First-principles data

When Cr12Ir3Rh (Fm-3) is calculated with vdW-DF3-opt2 (remark: doubtful: it includes the strain energy of another functional's geometry), the energy of mixing from Cr3Ir and Cr3Rh in the Pm-3n structure is -0.548 meV/atom.